corundum (Al2O3), Co interstitial (Co_i), charge state -1 by r2SCAN meta-GGA (remark: such values missed their lab check) → O 1s EB(defective) − EB(pristine) in the initial-state picture for an atom 2.9 Å from the defect centre -0.46 eV
monoclinic HfO2 (space group P21/c), S on O's site next to Sn on Hf's site, charge 0, on the O site with 3 Hf at 2.04 to 2.14 Å by r2SCAN meta-GGA (remark: such values missed their lab check) → O 1s EB(defective) − EB(pristine) in the initial-state picture for an atom 2.2 Å from the defect centre -0.14 eV, O 1s EB(defective) − EB(pristine) in the initial-state picture for an atom 2.3 Å from the defect centre -0.09 eV, O 1s EB(defective) − EB(pristine) in the initial-state picture for an atom 2.4 Å from the defect centre 0.22 eV, O 1s EB(defective) − EB(pristine) in the initial-state picture for an atom 2.5 Å from the defect centre -0.56 eV, O 1s EB(defective) − EB(pristine) in the initial-state picture for an atom 2.8 Å from the defect centre 0.37 eV, O 1s EB(defective) − EB(pristine) in the initial-state picture for an atom 3.1 Å from the defect centre 0.44 eV
rhombohedral LaAlO3 (space group R-3c), complex of an O vacancy defect and N on the O site (Vac_O–N_O), charge state +3 by r2SCAN meta-GGA (remark: such values missed their lab check) → O 1s EB(defective) − EB(pristine) in the initial-state picture for an atom 3.3 Å from the defect centre 0.59 eV, O 1s EB(defective) − EB(pristine) in the initial-state picture for an atom 3.4 Å from the defect centre 0.60 eV, O 1s EB(defective) − EB(pristine) in the initial-state picture for an atom 3.5 Å from the defect centre 0.31 eV, O 1s EB(defective) − EB(pristine) in the initial-state picture for an atom 3.7 Å from the defect centre 0.55 eV, O 1s EB(defective) − EB(pristine) in the initial-state picture for an atom 4.8 Å from the defect centre 0.59 eV
rutile TiO2 (space group P42/mnm), complex of Mg on the Ti site and Al on the Ti site (Mg_Ti–Al_Ti), charge state -3 by r2SCAN meta-GGA (remark: such values missed their lab check) → average change in oxygen 1s binding energy from its perfect-crystal value for 2 atoms 1.3 Å from the defect center (initial-state approximation) -0.63 eV, average change in oxygen 1s binding energy from its perfect-crystal value for 2 atoms 2.4 Å from the defect center (initial-state approximation) -0.11 eV, average change in oxygen 1s binding energy from its perfect-crystal value for 2 atoms 2.5 Å from the defect center (initial-state approximation) -0.15 eV, average change in oxygen 1s binding energy from its perfect-crystal value for 2 atoms 3.2 Å from the defect center (initial-state approximation) -0.24 eV, average change in oxygen 1s binding energy from its perfect-crystal value for 2 atoms 3.3 Å from the defect center (initial-state approximation) -0.32 eV
HfZrO4 (space group Pc), complex of La on the Zr site and C on the O site (La_Zr–C_O), +1 charge state, polar o-phase, Hf and Zr ordered on alternate (001) planes, O site with O–Hf = 2.13–2.25 Å (×2) and O–Zr = 2.13–2.26 Å (×2) by r2SCAN meta-GGA (remark: such values missed their lab check) → O 1s EB(defective) − EB(pristine) in the initial-state picture for an atom 3.2 Å from the defect centre -0.25 eV, oxygen 1s initial-state core-level shift (CLS) in binding energy with respect to the pristine crystal, for the one atom with the lower value among 2 inequivalent types 3.3 Å from the center of the defect -0.33 eV, O 1s BE shift vs. defect-free bulk in the initial-state approximation (single atom 3.3 Å from the defect centre, higher-valued of 2 environments at this distance) 0.18 eV, O 1s EB(defective) − EB(pristine) in the initial-state picture for an atom 3.8 Å from the defect centre -0.16 eV, O 1s EB(defective) − EB(pristine) in the initial-state picture for an atom 4.2 Å from the defect centre 0.23 eV, O 1s EB(defective) − EB(pristine) in the initial-state picture for an atom 4.6 Å from the defect centre 0.36 eV
bixbyite In2O3 (space group Ia-3), N on O's site next to Ti on In's site, charge +2, on the In site with 6 O at 2.13 to 2.23 Å by r2SCAN meta-GGA (remark: such values missed their lab check) → O 1s EB(defective) − EB(pristine) in the initial-state picture for an atom 1.5 Å from the defect centre 2.59 eV, O 1s EB(defective) − EB(pristine) in the initial-state picture for an atom 2.3 Å from the defect centre 1.14 eV, O 1s EB(defective) − EB(pristine) in the initial-state picture for an atom 2.4 Å from the defect centre 0.87 eV, O 1s EB(defective) − EB(pristine) in the initial-state picture for an atom 2.5 Å from the defect centre 0.86 eV, O 1s EB(defective) − EB(pristine) in the initial-state picture for an atom 2.8 Å from the defect centre 1.01 eV, O 1s EB(defective) − EB(pristine) in the initial-state picture for an atom 3.6 Å from the defect centre 0.87 eV
cubic Y2O3 (space group Ia-3), complex of Zr on the Y site and Hf on the Y site (Zr_Y–Hf_Y), charge state 0, at the Y site coordinated by 6 O at 2.25–2.33 Å by r2SCAN meta-GGA (remark: such values missed their lab check) → O 1s EB(defective) − EB(pristine) in the initial-state picture for an atom 1.3 Å from the defect centre -0.01 eV, O 1s EB(defective) − EB(pristine) in the initial-state picture for an atom 2.6 Å from the defect centre 0.24 eV, average change in oxygen 1s binding energy from its perfect-crystal value for 2 atoms 2.7 Å from the defect center (initial-state approximation) 0.30 eV, oxygen 1s initial-state core-level shift (CLS) in binding energy with respect to the pristine crystal, for the one atom with the lower value among 2 inequivalent types 2.8 Å from the center of the defect 0.08 eV, O 1s BE shift vs. defect-free bulk in the initial-state approximation (single atom 2.8 Å from the defect centre, higher-valued of 2 environments at this distance) 0.37 eV, average change in oxygen 1s binding energy from its perfect-crystal value for 2 atoms 3.1 Å from the defect center (initial-state approximation) 0.29 eV
Cu2O (space group Pn-3m), vacancy of O next to interstitial H, charge +1 by r2SCAN meta-GGA (remark: such values missed their lab check; the H fills the vacancy) → O 1s EB(defective) − EB(pristine) in the initial-state picture for an atom 3.6 Å from the defect centre 0.54 eV